Zn4Mg3S2Se5 (space group #160), neutral Mg vacancy (VMg) (next to 1 S and 3 Se), 42-atom supercell, elemental reference states | PET-OMat-S (machine-learned potential) | formation energy: 4.35 eV
TiInTlKCl6 (space group #146) | rev-vdW-DF2+SOC | density of states within about 0.4 eV of the Fermi level: 0.406 states/eV per atom | largest spin moment on one atom: 0.851 μB | largest orbital moment on one atom, in size: 0.040 μB
TiRhCu (space group I4mm) | HSE06 | calculated band gap: 0.00 eV
SnCu2BeTe4 (space group #82), As incorporated on the Te sublattice (AsTe), 1 out of 16 | HSE06 | calculated widest gap near the Fermi level: 0.551 eV | calculated gap between filled and empty levels: 0.000 eV
TiCoSi (space group P-62m), Cd substituting for Si (next to 3 Co and 6 Ti), 1 in 9 | SOGGA11 (remark: doubtful: the average over energy may be far from the value at the Fermi level itself, and can even change the other way) | density of states within about 0.4 eV of the Fermi level: 0.739 states/eV per atom
Al2GaTi3 (space group #12), (100) facet, slab thickness = 8.4 Å | r²SCAN | density of states within about 0.2 eV of the Fermi level: 1.083 states/eV per atom
In5NAs3Sb (space group #8) | PET-OMAD-S (machine-learned potential) | transverse speed of sound in a polycrystal: 2.036 km/s | elastic Debye temperature: 228.4 K
NaBa2Ta3O9 (space group P-3m1), neutral O vacancy (5-fold site), 30-atom cell, from the pure elements | PBEsol | formation energy: 6.72 eV
CrNaSe2 (space group #160), (11-20) facet, slab thickness = 7.4 Å | SevenNet-0 (machine-learned potential) | surface energy: 0.52 J/m2
TaGeTe4 (space group #36), ultrathin sheet, 1 layer thick | r²SCAN (remark: doubtful) | density of states within about 0.2 eV of the Fermi level: 0.410 states/eV per atom
Ga3NaK2Te6 (space group #12) | HSE06 (remark: doubtful: it includes the strain energy of another functional's geometry) | formation energy: -0.55 eV/atom
Ag2GeTe3 (space group #36), (110) facet, slab thickness = 19.8 Å | HSE06 | calculated smallest direct gap: 1.003 eV
Bi2MgO6 (space group #136), Pb incorporated on the Bi sublattice (PbBi), Pb doping level: 25% | r2SCAN+rVV10 | net spin moment of the cell: 0.938 μB | largest spin moment on one atom: 0.113 μB
lanthanum zirconate pyrochlore, Ti incorporated on the La sublattice (TiLa), 1 out of 8 | HSE06 | substitution energy: 2.56 eV
SrNi3Si2 (space group P63/mmc), neutral Sr vacancy, 36-atom cell, from the pure elements | WC (remark: doubtful: it includes the strain energy of another functional's geometry) | formation energy: 3.67 eV
VMo3S6Se2 (space group #8), neutral antisite vanadium on the Mo sublattice (next to 6 S), simulation box of 24 atoms | LDA | density of states within about 0.4 eV of the Fermi level: 0.411 states/eV per atom | net spin moment of the cell: 0.000 μB | largest spin moment on one atom: 0.000 μB